Computed values

With PBE+D3(BJ), we obtain for a sheet of CdSnS3 (R3m) (2 layers) a calculated VBM–CBM gap of 0.00 eV.